Simulation summary

r2SCAN+rVV10 run on low-cristobalite SiO2(101) (single-silanol coverage: 4.9 nm⁻²), band of the Si-O stretch of OH bonded to Al and Si (mixed with the Al-O stretch of OH bonded to Al; one mode per cell) at the reacting site after the step Al-O-H* + Hf(NMe2)4 → Al-O-Hf(NMe2)3* + HNMe2 (earlier: AlMe3 monomer binds at O-H and loses Me as CH4, then H2O replaces the grafted group's Me with OH, releasing CH4 (twice)), 1.6 nm² cell (remark: not checked against measurements; the product may have lower forms; less sure, as it couples to atoms that were held) finished: infrared intensity (per cell, field normal to the surface) = 18 km/mol